Formula & Symmetry & Case & Method & Cr local moment for q = +2 (PAW sphere) [μ_B] & Cr local moment for q = +1 (PAW sphere) [μ_B] & Cr local moment for q = 0 (PAW sphere) [μ_B] & Cr local moment for q = -1 (PAW sphere) [μ_B] & Cr local moment for q = -2 (PAW sphere) [μ_B] \\
\hline
monoclinic Al$_7$BN$_8$ & Cm & Cr$_\text{B}$, atomically ordered alloy & r2SCAN & 1.06 & 1.85 & 2.54 & 3.17 & 3.59 \\